DFT results

Ca4Hf3O10 (I4/mmm) / DFT-HSE06 / calculated smallest direct gap: 5.577 eV
WMo3Se8 (P-6m2) / HSE06+D3 / calculated smallest direct gap: 1.815 eV / hole mass (harmonic mean over directions): 0.942 m_e